DFT results

| Formula | Symmetry | System | Theory | Remark | ΔEf [eV] |
|---|---|---|---|---|---|
| stishovite (SiO₂) | P4₂/mnm | V_Si[0], 24-site supercell, μ_O at the O-rich limit | DFT (r2SCAN) | doubtful | 6.23 |
| Ga4 In1 Ir1 Y1 | P4/mmm | V_Ir[0], 28-atom cell, μi = μi(pure element) | r2SCAN+D3(BJ)+SOC | doubtful: it includes the strain energy of another functional's geometry | 2.87 |
| HfZr2TiN4 | I-4m2 | neutral N vacancy (next to 2 Hf, 1 Ti and 3 Zr), 32-atom cell, from the pure elements | DFT-PBEsol | - | 3.54 |
| Bi5 La8 Si1 | I-4 | Si_Bi[0] (site 2 of 2), 28-atom cell, μi = μi(pure element) | hybrid DFT (HSE06) | doubtful: it includes the strain energy of another functional's geometry | 0.95 |
| Al2 C4 Ta1 Ti5 | P-3m1 | V_Ti[0] (site 1 of 3), 48-atom cell, μi = μi(pure element) | PET-OMat-S (machine-learned potential) | - | 4.39 |
| ordered Y₃Sc₀.₅Ga₀.₅N₄ | R-3m | Liᵢ[0], 48-atom cell, μi = μi(pure element) | MACE-MPA-0 (machine-learned potential) | - | 1.24 |
| ordered W₀.₅Mo₀.₅S₀.₂₅Se₁.₇₅ | P3m1 | V_Se[0] (site 1 of 7), 36-atom cell, μi = μi(pure element) | DFT (LDA) | doubtful: it includes the strain energy of another functional's geometry | 3.32 |
| P2 Pd5 Sr2 | P4/mmm | Bᵢ[0], 36-atom cell, μi = μi(pure element) | PET-OMAD-S (machine-learned potential) | - | 0.69 |
| Cd3 Se2 Te1 | I-4m2 | Cdᵢ[0], 30-atom cell, μi = μi(pure element) | hybrid DFT (HSE06) | - | 2.37 |
| ordered Ta₀.₇₅Nb₀.₂₅Co₂ | P-4m2 | V_Ta[0] (next to 12 Co, 2 Nb and 2 Ta), 24-atom cell, μi = μi(pure element) | DFT-PBEsol | - | 2.77 |
| InGa3AsSb3 | Pmm2 | neutral As-on-Sb antisite (site 3 of 3), 32-atom cell, from the pure elements | hybrid DFT (HSE06) | doubtful: it includes the strain energy of another functional's geometry | -0.26 |
| Ba1 Co1 La1 Mg2 | P4/mmm | V_Mg[0], 30-atom cell, μi = μi(pure element) | PET-OMat-S (machine-learned potential) | - | 1.44 |
| Mo1 Ni2 Pt1 | I4/mmm | V_Ni[0], 32-atom cell, μi = μi(pure element) | hybrid DFT (HSE06) | doubtful: it includes the strain energy of another functional's geometry | 1.70 |
| Pd3As | P1 | neutral H interstitial, 32-atom cell, Pd-rich | MS1 | doubtful: it includes the strain energy of another functional's geometry | 0.17 |
| Au1 Ni1 V2 | P4/mmm | Vac_Au[0], 32-atom cell, μi = μi(pure element) | PET-OMat-S (machine-learned potential) | - | 2.48 |
| CoTeS2 | R-3m | neutral Co vacancy, 28-atom cell, from the pure elements | DFT (r2SCAN) | - | 1.88 |